## BaSr5Bi4 (C2/m, monoclinic)
r2SCAN+rVV10 results
average QTAIM atomic volume of Ba: 31.9 Å3
average QTAIM atomic volume of Sr: 24.2 Å3
average QTAIM atomic volume of Bi: 65.0 Å3

## C14H10N4O6Zn (P-1)
r2SCAN+rVV10 results
average QTAIM atomic volume of Zn: 9.1 Å3
average QTAIM atomic volume of C: 9.2 Å3
average QTAIM atomic volume of O: 16.0 Å3
average QTAIM atomic volume of N: 18.2 Å3
average QTAIM atomic volume of H: 4.1 Å3

## perovskite CaPdH3
DFT-r2SCAN results
average QTAIM atomic volume of Ca: 13.1 Å3
average QTAIM atomic volume of Pd: 19.2 Å3
average QTAIM atomic volume of H: 6.1 Å3

## Rb8Au5Br (I-4, tetragonal)
DFT-r2SCAN results
average QTAIM atomic volume of Rb: 30.7 Å3
average QTAIM atomic volume of Au: 52.3 Å3
average QTAIM atomic volume of Br: 47.7 Å3